Simulation summary

Calculations on Hf2ZrO6 [I4/mmm] (at 12 GPa) with DFT (PBEsol) (remark: doubtful) yield a hole effective mass (harmonic mean over directions) of 0.700 m_e.
Calculations on BeTeO4 [I-4] with DFT (PBEsol) (remark: doubtful) yield a hole effective mass (harmonic mean over directions) of 2.385 m_e.
Calculations on Si₂GeO₆ [C222] with DFT (PBE) (remark: doubtful) yield a hole effective mass (harmonic mean over directions) of 3.025 m_e.
With DFT (PBE), we obtain for Cd₃Hg₂ZnTe₆ [P3m1] a hole effective mass (harmonic mean over directions) of 0.092 m_e.
Calculations on WMoSe2Te2 [P3m1] (+6.75% shear strain between [11-20] and [0001]) with GLLB-SC yield a hole effective mass (harmonic mean over directions) of 1.066 m_e.
Calculations on CdZnSn2O6 [R3] with DFT (PBE) yield a hole effective mass (harmonic mean over directions) of 2.464 m_e.
Calculations on Al2CS [R3m] (-3.6% biaxial strain in the (0001) plane, other dimensions held) with r2SCAN+D3(BJ) (remark: doubtful) yield a hole effective mass (harmonic mean over directions) of 0.533 m_e.
With DFT-LDA, we obtain for ScIn3O6 [R3] (remark: doubtful) a hole effective mass (harmonic mean over directions) of 2.073 m_e.
With r2SCAN+D4, we obtain for LiOH [P4/nmm] (-1% biaxial strain in the (001) plane) a hole effective mass (harmonic mean over directions) of 1.861 m_e, a strain energy of 0.611 meV/atom and an average in-plane stress (tensile positive) of -0.870 GPa.
With DFT (PBE), we obtain for MgAl₂O₄ [R3m] ((0001) plane strained biaxially by -1.5%, remaining dimensions unchanged) a hole effective mass (harmonic mean over directions) of 1.642 m_e, a strain energy of 6.913 meV/atom and an average in-plane stress (tensile positive) of -7.425 GPa.
Calculations on LiAsO₂ [P4mm] with DFT-LDA (remark: doubtful) yield a hole effective mass (harmonic mean over directions) of 0.913 m_e.
Calculations on ZrSiO₄ [P2₁/m] with DFT (PBE) (remark: doubtful) yield a hole effective mass (harmonic mean over directions) of 3.257 m_e.